CrNi9Si2 (#123) by r²SCAN => magnetisation 0.18 T, spin polarisation at Fermi level 45 %
Ni3Au2Zn4 (C2/m) by r²SCAN => electrons per atom (filled shells, Ni 3d) 9.1, band centre from the Fermi level (filled shells, Ni 3d) -1.40 eV, electrons per atom (filled shells, Au 5d) 9.7, band centre from the Fermi level (filled shells, Au 5d) -5.45 eV, electrons per atom (filled shells, Zn 3d) 10, band centre from the Fermi level (filled shells, Zn 3d) -7.66 eV